First-principles data

Q: What does DFT (PBE) give for Fe substituting for Co in CsCl-type CoSi (Pm-3m) (1 in 16)?
A: The substitution energy is -0.22 eV.

Q: What does DFT (PBE) give for Zn-site Fe (site 2 of 5) in CdZn5O6 (P3m1) (1-in-15 replacement) (remark: doubtful)?
A: The substitution energy is 1.10 eV.

Q: What does r2SCAN meta-GGA give for Te substituting for Br (next to 1 Cr and 2 Cu) in CuCrBr4 (P2/m) (1 in 16) (remark: doubtful: it includes the strain energy of another functional's geometry)?
A: The substitution energy is 1.25 eV.

Task: estimate the PET-MAD-S 1.6 (machine-learned potential) result for Ta-site Bi in TiTaNb2N4 (P3m1) (1-in-4 replacement).
Answer: substitution energy 7.20 eV

Task: estimate the DFT (PBEsol) result for As substituting for Si (site 5 of 9) in GeSi9 (R3m) (1 in 36).
Answer: substitution energy 0.33 eV

Task: estimate the SevenNet-l3i5 (machine-learned potential) result for Pb-site Bi (site 1 of 3) in Pb3GeSi3C5 (P3m1) (1-in-9 replacement).
Answer: substitution energy -0.25 eV

Task: estimate the DFT (PBEsol) result for Sb-site Ge in ordered AlP0.5Sb0.5 (R3m) (1-in-7 replacement).
Answer: substitution energy 0.39 eV

Q: What does PBE+D3(BJ) give for Hg-site In in ordered Zn0.5Hg0.5S0.5Se0.5 (Pmm2) (1-in-8 replacement) (remark: doubtful: it includes the strain energy of another functional's geometry)?
A: The substitution energy is -0.19 eV.

Q: What does MACE-MPA-0 (machine-learned potential) give for Ga substituting for Co in CoNiSi4 (R-3m) (1 in 4)?
A: The substitution energy is 3.47 eV.

Q: What does PBEsol+D3 give for Ga-site Al in ordered In0.75Ga0.25Te0.25Se0.75 (P3m1) (1-in-4 replacement) (remark: doubtful: it includes the strain energy of another functional's geometry)?
A: The substitution energy is -0.23 eV.

Q: What does PBE+D3(BJ) give for Sn-site Bi in TiSn2Se6 (P-3m1) (1-in-8 replacement)?
A: The substitution energy is 0.96 eV.

Task: estimate the r2SCAN+rVV10 result for C-site P (next to 3 Hf and 3 W) in Hf3WAl2C2 (P3m1) (1-in-8 replacement) (remark: doubtful: it includes the strain energy of another functional's geometry).
Answer: substitution energy 0.99 eV